Pt$_\text{Ge}^{0}$ in Ge$_2$Pt$_3$SiTi$_3$ (Imm2) (36-atom supercell, referenced to the pure elements) was studied in GGA-PBEsol (remark: doubtful), where its ΔE$_f$ equals 2.39 eV.
A neutral Pd vacancy (site 6 of 7) in Pt2Pd13 (P-1) (30-atom cell, Pd-rich) was studied in GGA-PBEsol, where its ΔE$_f$ equals 1.38 eV.
Within HSE, a neutral B interstitial in ScPtZn (Cmcm) (36-atom cell, from the pure elements) (remark: doubtful: it includes the strain energy of another functional's geometry) is found to have a ΔE$_f$ of 1.83 eV.
Within DFT-LDA, V$_\text{S}^{0}$ (next to 2 Mo and 1 Ta) in a sheet of Mo$_2$S$_6$Ta (27-atom supercell, referenced to the pure elements) (remark: doubtful: it includes the strain energy of another functional's geometry) is found to have a ΔE$_f$ of 3.12 eV.
H$_\text{i}^{0}$ in SrY$_3$Zn$_4$ (P4/mmm) (32-atom supercell, referenced to the pure elements) was studied in DFT-LDA (remark: doubtful: it includes the strain energy of another functional's geometry), where its ΔE$_f$ equals -0.74 eV.
Within r2SCAN+SOC, V$_\text{Zn}^{0}$ (site 1 of 4) in HfZn$_8$Zr$_3$ (P3m1) (36-atom supercell, referenced to the pure elements) is found to have a ΔE$_f$ of 2.18 eV.
V$_\text{Si}^{0}$ (site 4 of 4) in Ge$_3$Si (Pm) (Si-rich case, periodic cell with 64 atoms) was studied in PET-OMAD-S (machine-learned potential), where its ΔE$_f$ equals 2.27 eV.
Within r²SCAN, V$_\text{Sr}^{0}$ (next to 1 S and 5 Se) in SSe$_3$Sr$_4$ (P2/c) (32-atom supercell, referenced to the pure elements) is found to have a ΔE$_f$ of 7.66 eV.
Within HSE, Au$_\text{Cu}^{0}$ in AuCu$_4$ (C2/m) (Au-rich case, periodic cell with 30 atoms) (remark: doubtful: it includes the strain energy of another functional's geometry) is found to have a ΔE$_f$ of 0.18 eV.
A neutral Ba vacancy in BaIrNiAs2 (I-4m2) (25-atom cell, from the pure elements) was studied in OFR2 (remark: doubtful: it includes the strain energy of another functional's geometry), where its ΔE$_f$ equals 2.67 eV.
Within r²SCAN, a neutral Co-on-Ge antisite in SrCo2GeN (Cmcm) (30-atom cell, from the pure elements) (remark: doubtful: the cells may be in different spin or electronic states, so their differences needn't come from the stated change) is found to have a ΔE$_f$ of 0.74 eV.
Within optPBE-vdW, Ga$_\text{Se}^{0}$ (site 2 of 3) in Ga$_8$S$_4$Se$_3$Te (Pm) (32-atom supercell, referenced to the pure elements) (remark: doubtful: it includes the strain energy of another functional's geometry) is found to have a ΔE$_f$ of 2.86 eV.
Within r²SCAN, V$_\text{Te}^{0}$ (next to 4 Cd) in Cd$_3$STe$_3$Zn (Amm2) (32-atom supercell, referenced to the pure elements) is found to have a ΔE$_f$ of 1.75 eV.
Within HSE, a neutral O interstitial in Ca5Sn2Sb (I4/mcm) (32-atom cell, from the pure elements) (remark: doubtful: it includes the strain energy of another functional's geometry) is found to have a ΔE$_f$ of -5.64 eV.
V$_\text{O}^{0}$ (site 4 of 4) in lutetium pyrosilicate (Lu$_2$Si$_2$O$_7$) (P4$_1$2$_1$2) (44-atom supercell, referenced to the pure elements) was studied in PBEsol+D3 (remark: doubtful: it includes the strain energy of another functional's geometry), where its ΔE$_f$ equals 5.86 eV.
V$_\text{Pd}^{0}$ (next to 4 As and 8 Pd) in AsPd$_2$ (Cc) (As-rich case, periodic cell with 36 atoms) was studied in PET-OMAD-S (machine-learned potential), where its ΔE$_f$ equals 0.41 eV.
V$_\text{Ru}^{0}$ in GaPRu$_2$ (P4/mmm) (32-atom supercell, referenced to the pure elements) was studied in HSE (remark: doubtful: it includes the strain energy of another functional's geometry), where its ΔE$_f$ equals 2.00 eV.
Within r2SCAN-L, V$_\text{Mn}^{0}$ in manganese(II) bromide (MnBr$_2$) (P6$_3$mc) (Br-rich case, periodic cell with 24 atoms) (remark: doubtful: it includes the strain energy of another functional's geometry) is found to have a ΔE$_f$ of -0.76 eV.
Within mBEEF, a neutral Cu-on-Au antisite (11-fold site) in Au4AgCu2 (Pbam) (28-atom cell, from the pure elements) (remark: doubtful: it includes the strain energy of another functional's geometry) is found to have a ΔE$_f$ of 0.37 eV.
Within BLYP, O$_\text{i}^{0}$ in Pb$_7$S$_6$Se$_2$Sn (P$\bar{1}$) (32-atom supercell, referenced to the pure elements) (remark: doubtful: it includes the strain energy of another functional's geometry) is found to have a ΔE$_f$ of 0.07 eV.
F$_\text{i}^{0}$ in F$_6$HgNaRb (P312) (27-atom supercell, referenced to the pure elements) was studied in GGA-PBEsol, where its ΔE$_f$ equals -0.12 eV.
Within GGA-PBEsol, a neutral S vacancy (site 3 of 3) in Cd3Zn3TeS3Se2 (Cm) (36-atom cell, from the pure elements) (remark: doubtful: it relaxed to a cell whose proportions differ from the given one's by over 8%) is found to have a ΔE$_f$ of 2.48 eV.
Within r2SCAN+SOC, a neutral Cu vacancy in PdAu3Cu2In3 (P-62m) (27-atom cell, from the pure elements) (remark: doubtful: it includes the strain energy of another functional's geometry) is found to have a ΔE$_f$ of -0.18 eV.
Within GGA-PBEsol, V$_\text{Zn}^{0}$ (site 3 of 3) in Ba$_2$Ga$_3$SiZn$_4$ (P$\bar{4}$m2) (30-atom supercell, referenced to the pure elements) is found to have a ΔE$_f$ of 1.05 eV.
V$_\text{Ba}^{0}$ in Ba$_4$BiP (P4/mmm) (24-atom supercell, referenced to the pure elements) was studied in SevenNet-0 (machine-learned potential), where its ΔE$_f$ equals 0.85 eV.
Within r²SCAN, V$_\text{Ta}^{0}$ (next to 8 Ru, 4 Ta and 2 Ti) in NbRu$_6$Ta$_2$Ti$_3$ (P4mm) (24-atom supercell, referenced to the pure elements) is found to have a ΔE$_f$ of 1.21 eV.
Within DFT-LDA, Mg$_\text{Sr}^{0}$ (8-fold site) in AlMg$_3$Sr$_4$ (P4/mmm) (32-atom supercell, referenced to the pure elements) (remark: doubtful: it includes the strain energy of another functional's geometry) is found to have a ΔE$_f$ of 0.77 eV.
Within r²SCAN, a neutral O interstitial in BaMgAu2Zn2 (C2/m) (24-atom cell, from the pure elements) is found to have a ΔE$_f$ of -3.44 eV.
Within r²SCAN, a neutral H interstitial in YPd7 (Fm-3m) (32-atom cell, Pd-rich) is found to have a ΔE$_f$ of -0.29 eV.
V$_\text{Sb}^{0}$ (6-fold site) in BaPd$_6$Sb$_4$ (P$\bar{6}$m2) (33-atom supercell, referenced to the pure elements) was studied in HSE (remark: doubtful: it includes the strain energy of another functional's geometry), where its ΔE$_f$ equals 1.44 eV.
Bi$_\text{i}^{0}$ in BiCa (P4/mmm) (Bi-rich case, periodic cell with 32 atoms) was studied in HSE (remark: doubtful: it includes the strain energy of another functional's geometry), where its ΔE$_f$ equals 1.43 eV.
V$_\text{Y}^{0}$ (20-fold site) in Al$_7$Y$_3$Zn$_2$ (R$\bar{3}$m) (48-atom supercell, referenced to the pure elements) was studied in r²SCAN, where its ΔE$_f$ equals 2.70 eV.